Calculations on a surface Ru atom (bonded to 9 Ru, and to C of the adsorbate; level with the adsorbate-free surface's top heavy atom; one of 6 alike) beside reacted GaMe3 (split into CH3Ga (on Ru) and 2 × CH3 (on Ru)) on adsorbate-free Ru(0001) (0.99 nm⁻² coverage) with r2SCAN+rVV10 (remark: other products may be lower) yield a minimum Ru–Ru bond length of 2.58 Å, a d_max(Ru–Ru) of 2.75 Å and a Ru–C bond length to the adsorbate of 2.29 Å.